Q: What does PBEsol on HSE06 geometries give for a substitutional Ti impurity at the Si site (Ti_Si) in beta-silicon nitride (charge -2, spin 1, about Cs symmetry, nucleus: Ti with 5 N at 1.96 to 2.67 Å, part of the defect and with the most spin) (remark: transition-metal guests' couplings missed their lab check; the orbital term is left out, and may be large)?
A: The axial ⁴⁷Ti hyperfine coupling b (A∥ = a + 2b) is 3.71 MHz.

Q: What does r2SCAN+rVV10 give for anatase TiO2 ((100) film at -0.5% biaxial strain, space group Imma, the ideal anatase cell's axes) (remark: this method missed its lab check; r2SCAN+rVV10 missed a lab check of how strain shifts anatase's soft mode)?
A: The soft-mode frequency along a is 230 cm-1, the soft-mode frequency along b is 251 cm-1, the soft-mode frequency along c is 345 cm-1, the soft-mode share of the ionic permittivity along a is 0.84, the soft-mode share of the ionic permittivity along b is 0.78 and the soft-mode share of the ionic permittivity along c is 1.

Q: What does r2SCAN+rVV10 give for an inhibitor layer of methanesulfonic acid (bound by MeSO3H + OH* → CH3SO3* + H2O) on non-crystalline HfO2 with 6.7 surface OH groups per square nanometer (lateral cell area 1.19 nm², 0.8 molecules per square nanometre) (remark: one patch of a glass that a learned potential made)?
A: The mean length of the O-Hf bonds to the surface is 2.26 Å, the mean Bader charge of a molecule's largest adsorbed fragment is -0.79 e and the change in the cell's dipole moment from the uninhibited surface (positive if its positive end points outward) is 0.16 e Å.

Q: What does DFT-r2SCAN give for an O atom (bonded to 2 Ga and 1 Zn; to 2 Ga and 2 Zn without the defect; 3.59 Å from the defect) at interstitial H (charge -1; as a hydroxyl; nearest metals Ga at 2.4 Å, Zn at 2.4 Å, Ga at 2.7 Å, Ga at 2.8 Å and Ga at 2.8 Å) in amorphous Ga-Zn-O with Ga:Zn = 1:1 (remark: not checked against measurements; a learned potential made the glass; metals trap two of the electrons, and in HSE06 such forms are almost never as stable as charge +1; includes a lasting rearrangement of the glass; without the cell's charged background, about 0.2 eV higher per unit of positive charge; with the core hole its sign may differ)?
A: The initial-state O 1s binding-energy shift (relative to its element's mean in the defect-free film) is 0.17 eV and the initial-state O 1s binding-energy shift (relative to the same atom without the defect) is -0.53 eV.

Task: estimate the rev-vdW-DF2//r2SCAN+rVV10 result for C2H6 adsorbed on Si(110), with one H on each top Si atom (coverage 0.80 per nm², intact) (remark: not checked against measurements).
Answer: adsorption energy (negative if bound) -0.17 eV

Q: What does HSE06+D3(BJ) give for H at an interstitial site near the interface between the MoS2 monolayer and its amorphous HfO2 overlayer (charge-dependent bonding (+1: 1 Hf + 1 O, -1: 2 Hf), 4.3 Å within a-HfO2 from interface 1) (remark: one site in one model; a metastable level; its depth differs with its charge; this method missed its lab check; includes rebonding)?
A: The mass-weighted displacement ΔQ between the charge states (0/-1) is 10.9 amu^½ Å.

Task: estimate the LAK on r2SCAN geometries result for an O atom (bonded to 2 In and 1 Ga; 3.62 Å from the defect) at interstitial H (charge +1; as a hydroxyl; nearest metals Zn at 2.3 Å, Ga at 2.4 Å, Zn at 2.8 Å, In at 3.0 Å and Ga at 3.1 Å) in amorphous InGaZnO4 (remark: such values missed their lab check; a learned potential made the glass; the structure isn't a minimum in HSE06; includes a lasting rearrangement of the glass).
Answer: quadrupole coupling C_Q of ¹⁷O 3.56 MHz

Task: estimate the rev-vdW-DF2 result for dissociation of adsorbed C2H4 into 2 adsorbed CH2 on the Si-terminated CoSi2(111) surface (remark: this method missed its lab check; the barrier may be too low, as DFT didn't follow the whole path).
Answer: activation barrier from the adsorbed reactant 0.70 eV and energy of the transition state relative to the gas-phase reactant -0.06 eV

Q: What does r2SCAN with HSE06 band edges give for Ta in an interstitial position (Ta_i) in tetragonal lead titanate (growth conditions chosen to minimise the dopant's formation energy, Ta chemical potential -4.48 eV referenced to the element) (remark: a lower state may be missing; the guest may have taken a host atom's site; not checked against measurements)?
A: The formation energy with Fermi level at valence band top (charge +4) is -2.42 eV and the formation energy with Fermi level at valence band top (charge +2) is 2.54 eV.

Task: estimate the HSE06 on r2SCAN geometries result for SiGe (F-43m) with Bi on 6.25% of the Ge sites (1.5×10²¹ cm⁻³) (ordered alloy, periodic array of neutral dopants, at the undoped r2SCAN lattice, no spin-orbit coupling) (remark: not checked against measurements; the Fermi level is uncertain; the sampled k-points may miss some valleys).
Answer: Fermi level above the conduction band edge 0.384 eV

Task: estimate the DFT-r2SCAN result for a free-standing (111) nanofilm (thickness 2.28 nm) of cubic molybdenum (No. 229) (thickness 25 ML, temperature 300 K, current direction [10-1], resolved by atomic-sphere weights).
Answer: share of the ballistic conductance (layer 7 from the top) 3.2 %, share of the ballistic conductance (layer 8 from the top) 4.3 %, share of the ballistic conductance (layer 9 from the top) 3.5 %, share of the ballistic conductance (layer 10 from the top) 4.5 %, share of the ballistic conductance (layer 11 from the top) 3.8 % and share of the ballistic conductance (layer 12 from the top) 4.2 %

Task: estimate the harmonic transition-state theory on rev-vdW-DF2 result for the reaction NiCl2* + H* → NiCl* + HCl* on Ni/Si-terminated NiSi(111) (remark: this method missed its lab check on barriers; the saddle is only one stage's, and another may be higher; DFT didn't follow the whole path).
Answer: log10 of the backward rate constant in s⁻¹ (300 °C, per site at unit coverages) 12.2

Q: What does RPBE on rescaled rev-vdW-DF2 geometries give for Sc-terminated ScSi(010) with one Si atom 5.4 Å below the surface replaced by I (axes c < a < b) (remark: the same calculation in rev-vdW-DF2 missed its lab check on pure metals)?
A: The substitution energy (I taken from gaseous HI minus ½ H2, Si returned to solid Si) is 2.71 eV.

Q: What does DFT-r2SCAN give for a Ga atom (bonded to 4 O; to 5 O without the defect; 3.80 Å from the defect) at interstitial H (charge +1; as a hydroxyl; nearest metals Zn at 2.4 Å, In at 2.6 Å, Ga at 2.6 Å, In at 2.7 Å and In at 2.8 Å) in amorphous InGaZnO_x (In/Ga/Zn molar ratio 10/1/1) (remark: not checked against measurements; a learned potential made the glass; without the cell's charged background, about 0.2 eV higher per unit of positive charge; with the core hole its sign may differ)?
A: The initial-state Ga 1s binding-energy shift (relative to its element's mean in the defect-free film) is 0.18 eV and the initial-state Ga 1s binding-energy shift (relative to the same atom without the defect) is 0.30 eV.

Q: What does LAK on r2SCAN geometries give for an O atom (bonded to 3 Ga at 1.82 to 1.95 Å) (the lower in coupling of 2 such) in amorphous Ga-Zn-O with Ga:Zn = 5:1 (quenched structure 1, no defects) (remark: such values missed their lab check; a learned potential made the glass)?
A: The quadrupole coupling C_Q of ¹⁷O is 5.20 MHz.

Q: What does transition-state theory on rev-vdW-DF2//r2SCAN+rVV10 give for the reaction C5H7O2* + H2O → Hacac + OH* at a full inhibitor layer of acetylacetone (enol) (bound by Hacac + OH* → C5H7O2* + H2O; 2.8 per nm²) on native cobalt oxide, modelled as wurtzite CoO(0001) with 5.7 bridging OH/nm² (10 Pa gas pressure, 1.40 nm² cell) (remark: r2SCAN+rVV10 missed its lab check on layers' densities and losses; a higher saddle may lie on the way; a lower path may exist; the saddle may be that of another motion; this method nearly closes the oxide's gap)?
A: The log10 of the reverse rate constant in s⁻¹ (250 °C) is 12.8 and the log10 of the reaction probability per collision (250 °C) is -9.2.